Computed values

RPBE run on orthorhombic SrH₂ finished: calculated smallest direct gap = 3.998 eV
HSE06@PBE run on KInS₂ in R3̄m, biaxial ε_∥ = +0.75%, (0001) plane finished: calculated smallest direct gap = 3.082 eV
PBE0@PBE run on Sr₃ZrHf₂O₉ in P4/mmm, biaxial ε_∥ = -3%, (001) plane finished: calculated smallest direct gap = 6.350 eV
DFT (PBEsol) run on GaAl₂P₃ in P3m1 finished: calculated smallest direct gap = 2.023 eV
MS2 run on willemite-II Si₃N₄ finished: calculated smallest direct gap = 4.688 eV [lab value: Si3N4 (c (cubic), Fd-3m): band gap 4.8 eV]
PBE+D3(BJ) run on Ga₇AlP₃As₅ in Cm, uniaxially strained by -3% along [001] finished: calculated smallest direct gap = 0.713 eV
DFT (r2SCAN) run on AlLuTa2O8 in P2 finished: calculated smallest direct gap = 4.388 eV
PBE0@PBE run on NaAgH₂O₂ in P2₁2₁2 finished: calculated smallest direct gap = 4.042 eV
DFT (PBEsol) run on LiSi₂N₃ in Cmc2₁, [100], [001] shear strain component = +3.38% finished: calculated smallest direct gap = 5.519 eV
WC run on MgZn3Se4 in P3m1, on the lattice of MgZn3S4 finished: calculated smallest direct gap = 2.081 eV
GW (G₀W₀@PBE) run on Al₃P₂As in Imm2, uniaxially strained by -1.5% along [001] finished: calculated smallest direct gap = 2.313 eV
DFT (PBE) run on Ba₄CaO₅ in I4/mmm finished: calculated smallest direct gap = 2.220 eV
DFT (PBEsol) run on beta-Y₂Si₂O₇, biaxial ε_∥ = +1.5%, (001) plane finished: calculated smallest direct gap = 4.690 eV
GW (G₀W₀@PBE) run on rock-salt BaSe, biaxial ε_∥ = +1.6%, (001) plane finished: calculated smallest direct gap = 3.490 eV [lab value: unstrained BaSe (NaCl structure, Fm-3m): smallest direct gap 3.66 eV (2 K, at X)]
DFT (PBE) run on TiSiO₄ in C2 (remark: doubtful) finished: calculated smallest direct gap = 3.866 eV
hybrid DFT (HSE06) run on Cs₂PbGeCl₆ in Fm3̄m finished: calculated smallest direct gap = 1.901 eV